Si channel with a SiN0.8O0.8 dielectric
functional: dielectric-dependent PBE0
remark: a learned potential made the glass; this method failed its lab check
theoretical Eg,ins: 6.428 eV